Computed values

## orthorhombic perovskite PrGaO3, for T = 600 K
r2SCAN results
cubic anharmonic force as a percentage of the harmonic force at classical thermal displacements: 20
percentage contribution of four-phonon processes to the scattering of heat-carrying phonons: 10
percentage contribution of tunneling to thermal conductivity: 24

## MnFe(PO4)2 (space group Pmn21)
r2SCAN+U results
remark: without LO-TO splitting
maximum zone-center phonon frequency (no LO-TO splitting): 1204 cm-1

## GeP3 (space group R-3m)
HSE06+SOC results
thermoelectric power of the undoped crystal at 300 K with density-of-states scattering: 5 μV/K
thermoelectric power of the undoped crystal at 600 K with density-of-states scattering: 9 μV/K
thermoelectric power of the undoped crystal at 900 K with density-of-states scattering: 12 μV/K

## cubic NiO, O 1s core-level photoemission
r2SCAN+U results
core-level-to-VBM binding energy difference: 528.66 eV

## CaSnO3 (space group Cmcm), for T = 300 K
r2SCAN results
intragrain lattice thermal conductivity along a for a grain size of 100 nm: 14 W/m·K
intragrain lattice thermal conductivity along b for a grain size of 100 nm: 4.7 W/m·K
κL ∥ c (within one 100 nm grain): 8.2 W/m·K

## ZnGaAlTe3Se (space group P1)
r2SCAN results
remark: signs depend on the cell's orientation
frequency-doubling coefficient d14: -54.4 pm/V
frequency-doubling coefficient d32: -13.1 pm/V
frequency-doubling coefficient d22: -6.23 pm/V
frequency-doubling coefficient d23: -5.03 pm/V
frequency-doubling coefficient d12: -4.09 pm/V
frequency-doubling coefficient d31: 4.09 pm/V

## BaAgSb (space group P63/mmc), for T = 300 K
r2SCAN+rVV10 results
lattice thermal conductivity: 3.2 W/m·K
lattice contribution to thermal conductivity in the isotopically pure limit: 3.2 W/m·K
lattice contribution to the thermal conductivity with 100 nm grains: 2.2 W/m·K
phononic thermal diffusivity: 2.4 mm²/s
volumetric specific heat at constant volume: 1.31 MJ/(m³ K)
heat-capacity-weighted anharmonic phonon linewidth as a percentage of frequency: 1.8

## Fe3OF5 (space group C2/m)
r2SCAN+U results
u_rms(Fe) along a at 298 K: 0.078 Å
root mean square displacement (RMSD) of Fe along the crystallographic b axis at 298 K: 0.081 Å
u_rms,∥c(Fe, 298 K): 0.080 Å
u_rms(O) along a at 298 K: 0.077 Å
root mean square displacement (RMSD) of O along the crystallographic b axis at 298 K: 0.117 Å
u_rms,∥c(O, 298 K): 0.074 Å

## B11 ZrAg (space group P4/nmm)
r2SCAN results
superconducting Tc (mu* = 0.10): 0.00 K
superconducting Tc (mu* = 0.16): 0.00 K

## CsLiSO4 (space group Pnma), n-type conduction
HSE06+SOC results
S (300 K, doping 1e+18 cm⁻³): -405 μV/K
S (300 K, doping 1e+19 cm⁻³): -214 μV/K
S (300 K, doping 1e+20 cm⁻³): -67 μV/K

## CaFeO2Cl (space group C2/m), for T = 600 K
r2SCAN+U results
Λ_median of heat-carrying phonons: 8.9 nm
median heat-carrier speed: 2.9 km/s
median τ of heat-carrying phonons: 2.8 ps

## Sr2ZnTeO6 (space group C2/m)
r2SCAN results
wavenumber of the highest-lying longitudinal polar phonon: 738 cm-1

## double perovskite Sr2AlTaO6 (space group Fm-3m)
r2SCAN results
clamped-ion dielectric permittivity ε(∞): 4.02
ionic dielectric constant: 19.3
index of refraction (n): 2.00
refractive index anisotropy (Δn): 0.000
sub-gap reflectivity R: 0.112
electronic contribution to the polarizability: 14.1 Å³ per formula unit

## Lu2O2S (space group P-3m1), for T = 600 K
r2SCAN results
cubic anharmonic force as a percentage of the harmonic force at classical thermal displacements: 20
percentage contribution of four-phonon processes to the scattering of heat-carrying phonons: 9
percentage contribution of tunneling to thermal conductivity: 3

## Na2BeGeO4 (space group P21/c), for T = 300 K
r2SCAN results
lattice thermal conductivity along the a axis: 4.2 W/m·K
b-axis lattice thermal conductivity: 3.7 W/m·K
κph ∥ c: 3.2 W/m·K

## Hf2Ru3Sb2 (space group R3m)
r2SCAN results
mean onsite force constant of the hafnium atoms: 204 N/m
mean onsite force constant of the ruthenium atoms: 209 N/m
mean onsite force constant of the antimony atoms: 192 N/m

## Tm2Cu(SO4)2(TeO3)2 (space group P-1)
r2SCAN results
mean onsite force constant of the thulium atoms: 208 N/m
mean onsite force constant of the copper atoms: 207 N/m
mean onsite force constant of the tellurium atoms: 465 N/m
mean onsite force constant of the sulfur atoms: 1235 N/m
mean onsite force constant of the oxygen atoms: 305 N/m

## Ag2HgGeTe2Se2 (space group C2), hole-type charge carriers
r2SCAN+SOC results
remark: The undoped crystal's own electrons and holes change the coefficient by 10 μV/K or more up to 10¹⁸ per cm³ at 300 K, up to 10¹⁹ at 600 K and up to 10²⁰ at 900 K, and the second set's often at heavier doping and lower temperature too. Those values, of which some even have their sign reversed, hang on the gap, and on giving electrons and holes the same relaxation time. r2SCAN usually makes a gap too narrow. HSE06 gives these bands a gap of 0.46 eV
S (600 K, doping 1e+18 cm⁻³): -83 μV/K
S (600 K, doping 1e+19 cm⁻³): 220 μV/K
S (600 K, doping 1e+20 cm⁻³): 216 μV/K
S (600 K, doping 1e+21 cm⁻³): 104 μV/K

## alpha-Ta5Si3 (space group I4/mcm)
r2SCAN results
electrical resistivity at 300 K: 23.0 uOhm cm
measured: resistivity 108 μΩ cm

## SrBi2B4O10 (space group P-1)
r2SCAN results
wavenumber of the highest-lying longitudinal polar phonon: 1484 cm-1

## LiLa4AuO8 (space group Cmmm)
r2SCAN results
clamped-ion dielectric permittivity ε(∞): 4.50
ionic dielectric constant: 14.5
index of refraction (n): 2.12
refractive index anisotropy (Δn): 0.126
sub-gap reflectivity R: 0.129
electronic contribution to the polarizability: 26.6 Å³ per formula unit

## Rb4CdCl6 (space group R-3c)
HSE06 results
clamped-ion dielectric permittivity ε(∞): 2.52
index of refraction (n): 1.59
refractive index anisotropy (Δn): 0.006
sub-gap reflectivity R: 0.052
electronic contribution to the polarizability: 27.3 Å³ per formula unit
measured: refractive index 1.58 (at 589 nm)

## cubic Laves phase SrPt2
r2SCAN results
λe-ph: 0.54
proportion of the total e-ph coupling strength λ carried by the three lowest-lying branches: 28 %
critical temperature for superconductivity: 1.2 K
anisotropic Tc: 1.5 K
Tc^McMillan: 1.3 K
Allen–Dynes Tc: 1.3 K
measured: superconducting temperature 0.7 K (C15)

## BaAgScSe3 (space group Cmcm)
r2SCAN+rVV10 results
√⟨u²⟩ per Cartesian component for Ag at 298 K: 0.123 Å
√⟨u²⟩ per Cartesian component for Ba at 298 K: 0.109 Å
√⟨u²⟩ per Cartesian component for Sc at 298 K: 0.103 Å
√⟨u²⟩ per Cartesian component for Se at 298 K: 0.099 Å